Crystal	Symmetry	System	Functional	E(ε) − E(0) [meV atom⁻¹]	Mean in-plane stress (negative in compression) [GPa]
monoclinic TiTa4VC4	C2/m	biaxial ε∥ = -1%, (001) plane	PET-OMat-S (machine-learned potential)	3.716	-4.880